Computed values

When HfRh5 in Cmmm is calculated with HSE, the atomic volume is 14 A^3/atom.
When rhombohedral SrCa3MgIn3 in R3m (R3m atomic arrangement with 25% mixed pairs) is calculated with HSE (remark: doubtful: it includes the strain energy of another functional's geometry), the E_rel (reference: R3m ordering, 50% unlike pairs) is 4.229 meV per atom.